{"compound": "excess oxygen atom in a-Ru46W28N26", "system": "in one cell, at the most stable site, with nearby atoms W 2.00, Ru 2.07, W 2.07, W 2.21 Å away", "method": "r2SCAN", "remark": "a most stable site has a host atom moved to another place, and a lower one may have been missed; a learned potential made the glass", "O vibrational frequency (frozen host, lowest of three modes) [cm⁻¹]": 463, "median of the three oxygen vibration frequencies in the frozen-host approximation [cm⁻¹]": 511, "oxygen vibrational wavenumber in the fixed host (highest of three modes) [cm⁻¹]": 550}
{"compound": "O at the transition state for diffusion into the stepped Ru(10-15) surface", "system": "O overlayer of areal density 4.9 nm⁻² (5 atoms per cell), most weakly held atom between its optimal sites on the surface and no more than 2.15 Å beneath it, remainder left adsorbed", "method": "rev-vdW-DF2", "wavenumber ν̃ of the lower of two localised O modes across the path in a static lattice [cm⁻¹]": 486, "O vib. freq. (fixed host, higher of 2 modes ⊥ to path) [cm⁻¹]": 614}
{"compound": "TS for inward diffusion of O at Al-terminated RuAl(100)", "system": "O overlayer of areal density 9.8 nm⁻² (7 atoms per cell), most weakly held atom between its optimal sites on the surface and no more than 2.15 Å beneath it, remainder left adsorbed", "method": "rev-vdW-DF2", "remark": "the layer reconstructs the surface, and other reconstructions may be lower; a whole plane shifted sideways, so it may depend on the slab's size; rough, as the saddle is mainly a motion of other atoms; the saddle leads to a state with another adatom moved", "wavenumber ν̃ of the lower of two localised O modes across the path in a static lattice [cm⁻¹]": 466, "O vib. freq. (fixed host, higher of 2 modes ⊥ to path) [cm⁻¹]": 579}
{"compound": "an extra O atom in amorphous Ta50N32O18", "system": "in one cell, at the most stable site, with nearby atoms Ta 2.10, Ta 2.12, Ta 2.16, Ta 2.18 Å away", "method": "r2SCAN", "remark": "a most stable site has a host atom moved to another place, and a lower one may have been missed; a learned potential made the glass", "O vibrational frequency (frozen host, lowest of three modes) [cm⁻¹]": 441, "median of the three oxygen vibration frequencies in the frozen-host approximation [cm⁻¹]": 500, "oxygen vibrational wavenumber in the fixed host (highest of three modes) [cm⁻¹]": 528}